DFT results

Compound  Symmetry  Functional  Plasma energy [eV]  Root-mean-square Fermi velocity [×10⁵ m/s]  ρλ [×10⁻¹⁶ Ω m²]  Smallest intraband plasma frequency [eV]  Largest principal plasma frequency [eV]  Resistivity × MFP along the best axis [×10⁻¹⁶ Ω m²]
BaSr4Zn  P4/mmm  DFT-r2SCAN  2.60  4.37  35.2  1.66  2.96  27.6